Compound & Case & Method & Remark & Result \\
\hline
monoclinic (P21/c) ZrO2 with Ba on 3.12% of the cation sites and compensating vacancies on 1.56% of the O sites & clamped to the polar phase's (001) plane at +2% biaxial strain, in its own lowest orientation, one quasi-random Zr31BaO63 cell & r²SCAN+rVV10 & - & mean Z* of Ba 2.91 e; mean Z* of Zr 5.29 e; mean Z* of O -2.65 e \\
monoclinic HfO₂, space group P21/c, doped with barium (3.12% of cation sites) and containing 1.56% compensating oxygen vacancies & coherent with the (001) plane of the polar phase at -2% biaxial strain, in its own most stable orientation, one SQS supercell (Hf₃₁BaO₆₃) & r²SCAN+rVV10 & - & mean Z* of Ba 2.91 e; mean Z* of Hf 5.13 e; mean Z* of O -2.57 e \\
charge-compensated Ba-doped tetragonal ZrO₂ (P42/nmc) with Ba on 3.12% of cation sites and vacancies on 1.56% of O sites & stress-free, Zr₃₁BaO₆₃ SQS supercell, one configuration & r²SCAN+rVV10 & the cell is held, and may deform if free & mean Z* of Ba 2.83 e; mean Z* of Zr 5.42 e; mean Z* of O -2.71 e \\
Ba-doped polar orthorhombic Hf₀.₅Zr₀.₅O₂ (Pca2₁) with Ba on 3.12% of cation sites and charge-compensating vacancies on 1.56% of O sites & (001) film, in-plane biaxial strain -1%, a single quasi-random Zr₁₆Hf₁₅BaO₆₃ configuration & r²SCAN+rVV10 & - & mean Z* of Ba 2.87 e; mean Z* of Hf 5.24 e; mean Z* of Zr 5.31 e; mean Z* of O -2.64 e \\
Ba-Mo co-doped m-ZrO₂ (P21/c), 6.25 cat% Ba and 6.25 cat% Mo & stress-free, Zr₂₈Ba₂Mo₂O₆₄ SQS supercell, one configuration & r²SCAN+rVV10 & the monoclinic phase is strongly distorted & mean Z* of Ba 2.93 e; mean Z* of Zr 5.37 e; mean Z* of Mo 6.55 e; mean Z* of O -2.64 e \\
polar orthorhombic (Pca21) HfO2 with Ba on 6.25% of the cation sites and compensating vacancies on 3.12% of the O sites & (001) film at +2% biaxial strain, one quasi-random Hf30Ba2O62 cell & r²SCAN+rVV10 & - & mean Z* of Ba 2.83 e; mean Z* of Hf 5.15 e; mean Z* of O -2.59 e \\